DFT results

Crystal & Space group & Theory & a_exc (Wannier-Mott) [Å] & Exciton binding energy in the hydrogenic Wannier model [eV] \\
\hline
rhombohedral As1 Ba2 Cu1 F2 & R3m & the Wannier-Mott model (on r²SCAN's masses and permittivity) & 28.8 & 0.039 \\